DFT results

crystal, space group, theory, lowest zone-centre optic mode frequency (negative when imaginary) [cm⁻¹]
Cu2InRh, "I-4m2, No. 119", MACE-MPA-0 (machine-learned potential), 117.0
Cu3Hg2S5, "R3m, No. 160", PBEsol, 22.75
SnHfS2Se2, P3m1, rVV10, 13.94
C4HfSiV2, "P3m1, No. 156", HSE06, 73.57